Calculated properties

HCHO on Cl-precovered Ir(111) (7.8 Cl/nm²) (lateral cell area: 1.03 nm²) was studied in rev-vdW-DF2 (remark: the layer rearranges into a higher form than its reference, and a lower one may exist; an adsorbed state may be short-lived; the search may have missed a lower arrangement of the layer), where its shortest bond from adsorbate O to surface Ir equals 2.08 Å, its longest C-H bond length within the adsorbate equals 1.10 Å and its C-O bond length within the adsorbate equals 1.25 Å.
The reaction Si-H + H2 → Si-H + H2 of one molecule with one Si-H bond in silicon-rich hydrogenated amorphous silicon nitride (SiN:H) with 13% H (modelled as Si52N56H16) (at one 1.49 Å bond picked for a low transition state, with the attacked Si bonded to 1 H, 2 N and 1 Si, and the leaving H to 1 Si, before the molecule comes) was studied in r2SCAN+rVV10 (remark: the glass is a bond-switching model), where its Bader charge of the attacked Si equals 2.19 e and its Bader charge of the leaving H equals -0.65 e.
Within G0W0@ωB97X-D3(BJ)//ωB97X-D3(BJ), gaseous YOF (name: fluorooxoyttrium) (remark: not checked against measurements) is found to have a binding energy of occupied level 1 (counted from the highest, with levels of like energy grouped) of 9.1 eV, a binding energy of occupied level 2 (counted from the highest, with levels of like energy grouped) of 9.4 eV, a binding energy of occupied level 3 (counted from the highest, with levels of like energy grouped) of 13.0 eV, a binding energy of occupied level 4 (counted from the highest, with levels of like energy grouped) of 24.1 eV, a binding energy of occupied level 5 (counted from the highest, with levels of like energy grouped) of 31.3 eV and a binding energy of occupied level 6 (counted from the highest, with levels of like energy grouped) of 32.4 eV.
The reaction Si2H6(g) → SiH3* + SiH3* (dissociative adsorption) at the two atoms of one dimer (bare As and bare As) on clean InAs(001)-β2(2×4) (the dimer is a top one, 2.96 nm² cell) was studied in HSE06-D3(BJ)//r2SCAN+rVV10 (remark: r2SCAN+rVV10 missed its lab check on barriers), where its activation barrier (from the adsorbed state) equals 1.76 eV, its transition-state energy (relative to the separated reactants) equals 1.20 eV, its reverse barrier equals 1.17 eV and its overall barrier (largest rise from any state to a later one) equals 1.76 eV.
An O atom (bonded to 1 Ga and 3 Zn; to 1 Ga and 2 Zn without the defect; 2.59 Å from the defect) at an O vacancy holding two H (charge +2; as one H on metal and a hydroxyl; the missing O was bonded to 1 Ga and 3 Zn; nearest metals Ga at 1.7 Å, Zn at 2.1 Å, Zn at 2.1 Å, Zn at 2.3 Å and Zn at 3.4 Å) in amorphous Ga-Zn oxide (Ga:Zn = 1:5) was studied in HSE06 on r2SCAN geometries (remark: such values missed their lab check; a learned potential made the glass), where its quadrupole coupling C_Q of ¹⁷O equals -1.50 MHz.
The band of the symmetric C-H stretch of CH3 bonded to Si (one mode per cell) at the reacting site after the step SiH3CH3(g) → SiH2CH3* + H* (at the two atoms of one dimer (bare Si and bare Si)) on clean Si0.5Ge0.5(001)-2×1 (2.5 nm² cell) was studied in rev-vdW-DF2 (remark: not checked against measurements; the product may have lower forms), where its infrared intensity (per cell, field normal to the surface) equals 0.1 km/mol.
The recoil ejection of Zn from the surface of a-InGaZnO4 with OH (reconstructed) + 3.4 HF nm⁻² (Zn given momentum along the outward surface normal, 3 Zn-O and 1 Zn-F bonds to the rest of the surface, Δz = 1.29 Å below the highest atom, 1.16 nm² cell, 0 K) was studied in r2SCAN+rVV10 on r2SCAN geometries (remark: not checked against measurements; a learned potential made the glass), where its frozen-atom removal energy (to take neutral Zn far away with every atom frozen) equals 9.02 eV.
Within PBEsol, an aluminum dopant on a boron site complexed with a carbon dopant on a boron site (Al(B)–C(B)) in h-BN [P63/mmc, no. 194] (q=0, site symmetry C1, expt. lattice) is found to have a mean distance from C to 2 N neighbours (for the defect's C) of 1.375 Å.
N on O's site with added H near the interface of amorphous Al2O3 on amorphous InGaZn4O7 (2.2 Å into the amorphous InGaZn4O7 from interface 1) was studied in r²SCAN (remark: one site in one model; includes a wider rearrangement of the stack; the passivant doesn't stay bonded at the defect; its depth differs with its charge; not checked against measurements), where its binding energy (positive if bound) relative to a free H atom (charge +5 before and after) equals 3.89 eV and its binding energy (positive if bound) relative to a free H atom (charge +2 before and after) equals 3.88 eV.
Within r2SCAN on HSE06 geometries, F on O's site next to La on Al's site in alpha-Al2O3 [R-3c] (charge 0, spin 1/2, about C1 symmetry, nucleus: O with 4 Al at 1.87 to 2.01 Å, 1.9 Å from the atom with the most spin) (remark: this charge is never the stable one) is found to have a quadrupole coupling eQVzz/h of ¹⁷O of 1.67 MHz and a net spin on the atom (in its Voronoi cell) of 0.050 electrons.
Within r2SCAN ΔSCF, an O atom (neighbours Zn at 1.97 Å (which has 4 O), In at 2.11 Å (5 O), In at 2.18 Å (6 O), In at 2.61 Å (4 O); 2.88 Å from the defect) at an O vacancy with one H 2.0 Å away (charge -1; as H on metal; the missing O was bonded to 1 In and 3 Zn; the metals nearest to the vacant site are In at 1.6 Å, Zn at 1.9 Å, Zn at 2.1 Å, Zn at 2.6 Å and Zn at 3.3 Å) in a-In-Zn-O (cation ratio In:Zn = 1:1) (remark: not checked against measurements; a learned potential made the glass; it may ionize in a larger cell; metals trap two of the electrons, and in HSE06 such forms are almost never as stable as charge +1; without the cell's charged background, about 0.2 eV higher per unit of positive charge) is found to have a core-level O 1s binding-energy shift (relative to its element's mean in the defect-free film) of -0.20 eV.
Substitutional palladium (Pd(Ge)) in diamond-cubic Ge [Fd-3m, no. 227] (spin magnetic moments of 1 and 0 μB in charge states +1 and 0, respectively) was studied in r²SCAN (remark: the spin is unsure; one charge would lose its carrier to a band; such values missed their lab check), where its emission width at 0 K (electron capture at charge +1) equals 0.02 eV.
fluorine substituting for oxygen in amorphous Ga2O3 (at an O site with original Ga–O bond lengths of 1.84, 1.84 and 1.91 Å) was studied in DD-PBE0 (remark: a learned potential made the glass; not checked against measurements; one site in one model; one of its charges may have a lower form; may include the glass's own relaxation; the ion has left its site, so it's more like an interstitial near a neutral vacancy; includes a lasting rearrangement of the glass), where its transition level below conduction band (+1/-1) equals 0.61 eV.
interstitial H in amorphous In-Ga-Zn oxide (In:Ga:Zn = 2:1:1) (171-atom sample no. 6) was studied in r2SCAN + transition-state theory (remark: a learned potential made the glass; the activation energy is too high, to judge by measurements), where its activation energy of the defect's diffusivity (charge +1, 100 to 400 °C) equals 1.07 eV and its log10 of the diffusivity's Arrhenius prefactor in cm²/s (charge +1, 100 to 400 °C) equals -2.9.
The etch step (*Si)SiCl3 + Br(g) → *Si• + SiBrCl3(g) (Br• breaking the last Si-Si back bond; once the site has reacted with 2 Cl2) on Si(100)-(2×1):Cl with one Cl on each dimer atom (A = 1.18 nm² per surface cell) was studied in transition-state theory on r2SCAN+rVV10 (remark: this method missed its lab check on barriers; a lower path may exist; includes the strain of a crowded layer; semilocal DFT tends to lower or remove radicals' barriers), where its log10 of the rate constant of crossing the barrier in s⁻¹ (from the adsorbed state, 25 °C) equals 3.2, its log10 of the rate constant of crossing the barrier in s⁻¹ (from the adsorbed state, 250 °C) equals 7.3 and its log10 of the rate constant of crossing the barrier in s⁻¹ (from the adsorbed state, 600 °C) equals 9.4.
A Ga atom (bonded to 5 O; 3.31 Å from the defect) at interstitial H (charge +1; as a hydroxyl; nearest metals Ga at 2.3 Å, Zn at 2.4 Å, Zn at 2.8 Å, Ga at 3.0 Å and Ga at 3.3 Å) in a-Ga-Zn-O (cation ratio Ga:Zn = 5:1) was studied in r²SCAN (remark: such values missed their lab check; a learned potential made the glass), where its quadrupole coupling C_Q of ⁷¹Ga equals 19.8 MHz and its field-gradient asymmetry η equals 0.74.
An O atom (bonded to 1 In and 2 Ga; 3.66 Å from the defect) at an O vacancy with one H 2.4 Å away (charge -1; as H on metal; the missing O was bonded to 1 In and 2 Ga; the metals nearest to the vacant site are Ga at 1.3 Å, In at 1.9 Å, Ga at 2.2 Å, Ga at 3.6 Å and In at 3.6 Å) in a-In-Ga-O (cation ratio In:Ga = 1:1) was studied in LAK on r2SCAN geometries (remark: such values missed their lab check; a learned potential made the glass; metals trap two of the electrons, and in HSE06 such forms are almost never as stable as charge +1), where its quadrupole coupling C_Q of ¹⁷O equals 4.22 MHz.
the gas-phase protolysis GeCl3F + HF → GeCl2F2 + HCl was studied in PBE0-D3(BJ)//ωB97X-D3(BJ) (remark: the same calculation in ωB97M-V missed its lab check on activation energies), where its activation enthalpy at 298 K (from separated reactants, singlet path) equals 91.8 kJ/mol.
Mn adatom on free-standing graphene with a H-passivated six-atom pore (one ring missing), one H on each of the 6 rim atoms was studied in rev-vdW-DF2 on r2SCAN+rVV10 geometries (remark: the same calculation in r2SCAN+rVV10 missed its lab check; the highest hop lies on one face, not in the crossing), where its energy relative to the free atom (at the transition state for passing through) equals 0.77 eV and its energy relative to an adatom on the pristine sheet (at the transition state for passing through) equals 0.97 eV.
Within optB86b-vdW on r2SCAN geometries, migration of the manganese interstitial in molybdenum carbide (Mo2C) [Pbcn, no. 60] (a < c < b) is found to have a magnetic moment of Mn (at the transition state) of 0 μB.
one V atom on free-standing monolayer 1T-PtS2 with two S vacancies, one in each face and as close as they can be was studied in HSE06+rVV10 on r2SCAN+rVV10 geometries (remark: the same calculation in r2SCAN+rVV10 missed its lab check; may not be converged; the empty opening is metastable), where its energy relative to the free atom (at the transition state for passing through) equals -4.08 eV.
An O atom (bonded to 2 In and 1 Ga at 1.82 to 2.23 Å) in a-In–Ga–Zn–O with cation ratio In:Ga:Zn = 2:3:1 (pristine, quenched model 7) was studied in r2SCAN with semicore states (remark: such values missed their lab check; a learned potential made the glass), where its quadrupole coupling C_Q of ¹⁷O equals -3.16 MHz.
A platinum dopant on a gallium site (Pt(Ga)) in wurtzite GaN [P63mc, no. 186] (charge +1, spin 1, about Cs symmetry, nucleus: Ga with 4 N at 1.93 to 1.99 Å, 3.16 Å from the atom with the most spin, mean of 2 alike) was studied in DD-PBE0 on HSE06 geometries (remark: the ground state is unsure; the isotropic part lacks core polarization), where its isotropic ⁶⁹Ga hyperfine coupling a equals -9.99 MHz and its axial ⁶⁹Ga hyperfine coupling b (A∥ = a + 2b) equals 0.46 MHz.
A boron dopant on a silicon site complexed with a germanium dopant on a silicon site (B(Si)–Ge(Si)) in alpha-quartz SiO2 [P3221, no. 154] (spin magnetic moments of 2 and 1 μB in charge states +1 and 0, respectively, metastable in charge state 0) was studied in DD-r2SCAN (remark: such values missed their lab check), where its relaxation energy (charge +1, from the geometry of charge 0) equals 1.57 eV and its relaxation energy (charge 0, from the geometry of charge +1) equals 2.29 eV.
A silicon-site vacancy complexed with hydrogen at an interstitial site (V(Si)–H(i)) in beta-Si3N4 [P63/m, no. 176] (spin magnetic moments of 0 and 1 μB in charge states -1 and -2, respectively, metastable in charge state -2) was studied in r²SCAN (remark: one charge is never the lowest (negative U); the carrier moves to other atoms on the way, and a lower barrier may exist; one vibration describes it poorly; from an extrapolated curve; such barriers missed their lab check, and real ones can be far lower), where its Marcus capture barrier (electron capture at charge -1) equals 0.09 eV.
Within PBE0-D4//rev-vdW-DF2, solid Pt(C10H5F7NO)2 (C10H5F7NO has SMILES [O-]C(=Cc1ccccn1)C(F)(F)C(F)(F)C(F)(F)F) (molecular crystal, space group P21/c, 2 formula units per primitive cell, hypothetical packing copied from the Pd analogue) (remark: the same calculation in rev-vdW-DF2 missed its lab check on differences between like compounds) is found to have a sublimation enthalpy at 298 K of 148.1 kJ/mol.
Within ωB97X-D3(BJ), the gas-phase adduct of MoO2(OH)Br with H2O preceding protonolysis to MoO2(OH)2 and HBr (S = 0) is found to have a H-Br distance (bond that the reaction forms) of 2.86 Å and a H-Br Mayer bond order (bond that the reaction forms) of 0.00.
the aqueous oxidation of the Ge-Ge bond of Ge(OGeH3)(GeH3)2-GeH3 (a cluster model of germanium under its native oxide) by H2O2 (3 further explicit waters, etchant at 1 mol/L, an alternative to the lowest path found, multistep oxidation) was studied in ωB97M-V/C-PCM//B3LYP-D4 (remark: this method missed its lab check; ωB97M-V's barriers for Ge and SiGe are far above those from measured etch rates), where its Gibbs energy barrier at 25 °C (largest rise from the reactants or any minimum reached first) equals 154.7 kJ/mol.
Within PBEsol ΔSCF on HSE06 geometries, an O atom (bonded to 3 Al at 1.73 to 1.94 Å; 2.5 Å from the defect's centre; 5.1 Å into the amorphous Al2O3 from the interface) at an O vacancy (charge +2; 5.1 Å into the amorphous Al2O3 from the interface) in a stack of amorphous InGaZnO4 capped with amorphous Al2O3 (remark: atoms' shifts narrowly missed their lab check; one small model of the interface; includes a wider rearrangement of the stack) is found to have a core-level O 1s binding-energy shift (relative to the mean line inside the amorphous Al2O3 without the defect) of 0.30 eV, an initial-state part of the O 1s shift (relative to the mean line inside the amorphous Al2O3 without the defect) of 0.37 eV and a final-state (screening) part of the O 1s shift (relative to the mean line inside the amorphous Al2O3 without the defect) of -0.07 eV.
a single Cl adatom on monolayer WS2 was studied in HSE06//r2SCAN+rVV10 (remark: the same calculation in r2SCAN+rVV10 missed its lab check on barriers), where its hopping diffusion barrier in the easiest direction equals 0.272 eV.
a vacuum-separated HfO2 (-101) slab containing 8 cation layers and constructed from the monoclinic structure (space group P21/c) (with 3 adsorbed H2O per face in a 35 Å² surface unit cell) was studied in r2SCAN+rVV10 (remark: not checked against measurements), where its surface stress along the cell's 5.18 Å edge (positive if tensile) equals 1.52 N/m, its surface stress perpendicular to the cell's 5.18 Å edge (positive if tensile) equals -0.77 N/m and its magnitude of the shear surface stress along the cell's 5.18 Å edge equals 0.01 N/m.
A copper dopant on a silicon site (Cu(Si)) in 3C-SiC (spin magnetic moments of 2 and 3 μB in charge states +1 and 0, respectively) was studied in r²SCAN (remark: the spin is unsure; this method missed its lab check), where its transition level above valence band (+1/0) equals 0.06 eV and its transition level below conduction band (+1/0) equals 1.66 eV.